Computed values

According to ωB97M-V//ωB97X-D3(BJ), WF₆ + CH₃SH → W(CH₃S)F₅ + HF (gas-phase protonolysis) (remark: this method missed its lab check on transition metals' reaction enthalpies) has an enthalpy change of the reaction at 298 K of 72.0 kJ/mol, a Gibbs free energy of reaction at 100 °C and 1 bar of 72.4 kJ/mol, a Gibbs free energy of reaction at 200 °C and 1 bar of 72.9 kJ/mol, a Gibbs free energy of reaction at 300 °C and 1 bar of 73.4 kJ/mol and a Gibbs free energy of reaction at 400 °C and 1 bar of 73.8 kJ/mol.
According to RPBE//rev-vdW-DF2, the CH₃CH₂OH adsorbate on Rh(111) precovered with acetylacetonate (acac) at an areal density of 1.9 nm⁻² (1.57 nm² cell, acac: acetylacetonate) (remark: the same calculation in rev-vdW-DF2 missed its lab check on clean surfaces) has an adsorption energy, with more negative values meaning stronger binding of 0.15 eV.
At the PBEsol ΔSCF on r2SCAN+rVV10 geometries level, an O atom (in C2H6GaO; bonded to H and Ga; accepting an H bond from O) of the adsorbed product of the step O-GaEt2* + H2O → O-GaEt(OH)* + C2H6 (earlier: GaEt3 binds at O-H and loses Et as C2H6) on hydroxylated (111) surface of bixbyite-type In₂O₃ with a bridging OH coverage of 3.4 nm⁻² (surface coverage 0.56 nm⁻²) (remark: its lab check passed, but had no case like this; the product may have lower forms) shows an EB(O 1s) (adsorbate-free surface E_vac = 0, calibrated to one experimental line) of 536.08 eV and an O 1s core-level shift with respect to the substrate line of 2.03 eV.
At the optB88-vdW//rev-vdW-DF2 level, atomic I adsorbed on Al-terminated θ-CuAl2(001) precovered with 6.2 C2H5 per nm² (simulation cell of 1.46 nm² in the surface plane) (remark: the same calculation in rev-vdW-DF2 missed its lab check on clean surfaces; the surface itself rearranges; the layer has a lower arrangement that the search missed) shows an adsorption energy, with more negative values meaning stronger binding of -2.05 eV and a weakening of adsorption relative to the clean surface (positive if weaker) of 0.78 eV.
At the PBEsol (partly with r2SCAN force constants) + T-matrix and Boltzmann transport level, a Sb dopant on a Zn site in zinc-blende ZnSe (F4̄3m) (q = +1, defect density 1×10²⁰ cm⁻³, RTA at 300 K, without phonon-carrier scattering) (remark: the same calculation in r2SCAN missed its lab check on dopants that give free carriers; the defect's scattering is probably a little low; from a small supercell, whose images affect the defect strongly) shows a frequency up to which the spectral thermal conductivity integrates to 50% of κ_lat of 1.7 THz and a phonon mean free path Λ corresponding to a normalized cumulative thermal conductivity of 50% of 59 nm.
At the DFT (PBEsol) level, nickel (Ni) (Fm3̄m) (under uniaxial tension along [100], all other stress components relaxed) (remark: past the first instability in PBEsol) shows a magnetic moment per 1-atom cell at 30% tensile strain of 0.58 μB, a magnetic moment per 1-atom cell at 32.5% tensile strain of 0.58 μB, a magnetic moment per 1-atom cell at 35% tensile strain of 0.59 μB, a magnetic moment per 1-atom cell at 37.5% tensile strain of 0.59 μB, a magnetic moment per 1-atom cell at 40% tensile strain of 0.60 μB and a magnetic moment per 1-atom cell at 42.5% tensile strain of 0.60 μB.
According to DFT (PBEsol), rock salt AlN with Nd on 4.17% of the cation sites (stress-free, one quasi-random Al46Nd2N48 cell) (remark: not checked against measurements) has an a-axis length of 4.114 Å.
According to PBEsol (partly with r2SCAN force constants) + T-matrix and Boltzmann transport, an Y dopant on a Ga site in indium gallium zinc oxide (ZnInGaO₄) (R3m) (ordered approximant, 1×10²⁶ neutral defects/m³) (remark: the same calculation in r2SCAN missed its lab check; the real, disordered material conducts heat much less well) has a lattice thermal conductivity along the c axis at 300 K of 15.8 W/m-K.
At the r2SCAN+rVV10 level, a single Au atom adsorbed on Mo(110) at a biaxial strain of −3% (remark: not checked against measurements) shows a hopping diffusion barrier E_hop along the lowest-barrier direction of 0.240 eV.
According to r2SCAN molecular dynamics, one impact of a neutral 50 eV Ar atom on rearranged form of amorphous Al2O3 with F (incident along the normal, aimed at a point 0.1 Å from the highest Al atom, on a line that passes 0.84 Å from F 1.3 Å above the top and 0.10 Å from Al at the top, slab at 0 K) (remark: not checked against measurements; one trajectory, not a mean; a learned potential made the glass) has a kinetic energy retained by the reflected argon of 1.72 eV, a final-to-initial energy ratio of scattered Ar of 3.4 %, an angle of emergence of the backscattered Ar from the normal of 42 ° and an angle between the incident and final velocities of the scattered Ar of 138 °.
According to DFT (r2SCAN), the R3m phase of InGaZnO₄ with zirconium impurities occupying 4% of the zinc lattice sites (4.9×10²⁰ per cm³) (host crystal with unmixed Ga and Zn layers at its undoped r2SCAN lattice constants, regularly spaced neutral dopants, without spin-orbit effects) (remark: the same calculation in HSE06 missed its lab check) has a Fermi energy EF above the valence-band maximum (VBM) of 2.870 eV, an upward shift of the absorption onset energy of 1.128 eV, a m*e,opt of 0.416 m0 and an unscreened free-carrier plasma energy of 1.80 eV.
According to DFT (PBEsol), the band of the antisymmetric Si-H stretch of SiH3 bonded to C (mixed with the antisymmetric Si-H stretch of SiH3 bonded to Si; one mode per cell) at the reacting site after the step Si2H6(g) → SiH3* + SiH3* (at the two atoms of one dimer (bare Si and bare C)) on otherwise H-covered Si(001)-2×1 (2.4 nm² cell) (remark: the product may have lower forms) has a harmonic frequency ω of 2150 cm-1.
According to r2SCAN on HSE06 geometries, a Mn dopant on a Zr site in monoclinic zirconium dioxide (charge -2, spin 5/2, about C1 symmetry, nucleus: Zr with 7 O at 1.97 to 2.33 Å, 3.85 Å from the atom with the most spin) (remark: not checked against measurements) has an e²qQ/h (⁹¹Zr) of -21.7 MHz.
According to hybrid DFT (HSE06), a defect pair of a S dopant on an O site and an O vacancy defect in α-quartz silica (P3₂21) (charge -1, spin 1/2, about C1 symmetry, nucleus: Si with 2 O at 1.66 to 1.69 Å, 1 S at 2.15 Å and 1 Si at 2.37 Å, with the most spin) (remark: a lower, rearranged state exists; the isotropic part lacks core polarization) has a smallest-magnitude principal value of the ²⁹Si hyperfine tensor of -560 MHz, an intermediate-magnitude principal value of the ²⁹Si hyperfine tensor of -574 MHz and a silicon-29 hyperfine interaction along the principal axis of strongest coupling of -645 MHz.
According to LAK on r2SCAN geometries, InGaZnO4 (R3m) with I on 2.78% of the O sites (1.4×10²¹ cm⁻³) (crystal with Ga and Zn in separate layers, periodic array of neutral dopants, site beside 1 Ga and 3 Zn, at the undoped r2SCAN lattice, no spin-orbit coupling) (remark: not checked against measurements) has an EF − E_CBM of the pure host at equal electron concentration with a homogeneous compensating background charge of 1.312 eV.
At the r2SCAN ΔSCF level, an O atom (neighbours Ga at 1.83 Å (which has 3 O), Ga at 1.85 Å (5 O), Ga at 1.89 Å (5 O); 2.56 Å from the defect) at an O vacancy holding two H (charge 0; as two H on metals; the missing O was bonded to 2 Ga and 1 Zn; nearest metals Zn at 1.7 Å, Ga at 1.9 Å, Ga at 2.1 Å, Ga at 3.1 Å and Zn at 3.3 Å) in amorphous InGaZnO_x (In/Ga/Zn molar ratio 1/2/1) (remark: not checked against measurements; a learned potential made the glass) shows an O 1s XPS binding energy shift vs. the mean over O atoms in the defect-free film of 0.27 eV.